DFT results

## F diffusion along the Σ17 (530)[001] symmetric tilt grain boundary in bcc Mo
DFT-r2SCAN results
remark: this method missed its lab check
activation energy including any defect formation (along [001]): 0.80 eV
activation energy including any defect formation (along [3-50]): 1.46 eV
activation energy in the easiest direction minus the bulk's: 0.23 eV
activation energy in the easiest direction minus the bulk's, plus the segregation energy: -2.14 eV

## aqueous reaction of water with the GaAs model cluster Ga(OH)2(H2O)-AsH2 that breaks the Ga–As bond, hydrolysis in pure H₂O, 3 explicit waters in addition to the reactants
r2SCAN-D4/SMD//B3LYP-D4 results
remark: this method missed its lab check; the change with temperature is unreliable; the metal has fewer neighbors than in many solids, so may react far more easily than its film; the metal may hold too few waters; ωB97M-V's barriers on metals are below measured ones
log10 of the Eyring rate per bond in s⁻¹ (80 °C, in pure water): 3.4
log10 of the Eyring rate per bond in s⁻¹ (160 °C, in pure water): 3.6

## adsorbate-free m-ZrO2(001), etch step NF3(g) → F (on 2 Zr) + NF2 (near the surface, with no covalent bond to it) (NF3 breaking its N-F bond), 1.07 nm² surface cell
transition-state theory on HSE06-D3(BJ)//r2SCAN+rVV10 results
remark: not checked against measurements; the surface is metastable, as it has a lower form
log10 of the rate of crossing the barrier in s⁻¹ (from the gas at 1 Torr, per free site, 25 °C): -3.4
log10 of the rate of crossing the barrier in s⁻¹ (from the gas at 1 Torr, per free site, 250 °C): -1.0
log10 of the rate of crossing the barrier in s⁻¹ (from the gas at 1 Torr, per free site, 600 °C): 0.4
log10 of the rate constant of crossing the barrier in s⁻¹ (from the adsorbed state, 25 °C): 4.5
log10 of the rate constant of crossing the barrier in s⁻¹ (from the adsorbed state, 250 °C): 8.0

## 4H-SiC (P63mc), As on Si's site next to Ti on Si's site, in its lowest form at each charge
DFT-r2SCAN results
remark: the pair may not be bound; not checked against measurements
relaxation volume (charge +1, Fermi level at the valence band top): 7.4 Å³
relaxation volume (charge +1, Fermi level at the conduction band bottom): 7.8 Å³
slope of the formation energy with tensile biaxial strain in the (001) plane (charge +1, Fermi level at the valence band top): -259 meV/%
slope of the formation energy with tensile strain under uniaxial stress along [100] (charge +1, Fermi level at the valence band top, minimum over orientations): -105 meV/%
slope of the formation energy with tensile strain under uniaxial stress along [100] (charge +1, Fermi level at the valence band top, maximum over orientations): -103 meV/%